Computed values

formula, space group, case, functional, theoretical electronic band gap [eV], measured
BaSnZnSb₂, "Cmc2₁, no. 36", -, HSE06 hybrid DFT, 0.00, -
A15 V₃As, -, -, HSEsol, 0.00, "band gap 0 eV (A15, a metal, no gap)"
SnGeSi4, Imm2, at 1 GPa, mBJ, 0.89, -
RuSn₂, "I4/mcm, no. 140", +2% biaxial strain in the (110) plane, HISS, 0.00, -
Mg₃Cd₃S₄Te₂, "P3m1, no. 156", on the lattice of Mg3Zn3S4Te2, r2SCAN meta-GGA, 1.01, -
NiPdIn₄, "P4/mmm, no. 123", -, HSE06 hybrid DFT, 0.00, -
NaLi₅Br₂I₄, "Cmmm, no. 65", -, HSE06 hybrid DFT, 5.13, -
LiScPb₂O₆, "R3, no. 146", -0.8% uniaxial strain along [11-20], HSE06 hybrid DFT, 2.27, -